crystal	space group	functional	result
NH₄CsF₂	#62	DFT-r2SCAN	one-dimensional rms displacement of Cs atoms at 298 K 0.168 Å; one-dimensional rms displacement of N atoms at 298 K 0.171 Å; one-dimensional rms displacement of H atoms at 298 K 0.207 Å; one-dimensional rms displacement of F atoms at 298 K 0.193 Å
NbOCl3	P-421m	r2SCAN+rVV10	one-dimensional rms displacement of Nb atoms at 298 K 0.114 Å; one-dimensional rms displacement of O atoms at 298 K 0.135 Å; one-dimensional rms displacement of Cl atoms at 298 K 0.149 Å